Formula & Symmetry & Method & Remark & Bulk Sharvin conductance per unit area in the [21̄1̄0] direction at room temperature [×10¹⁵ S/m²] \\
\hline
NTa₂ & P3̄m1, #164 & PBEsol on rescaled r2SCAN geometries & not checked against measurements & 0.692 \\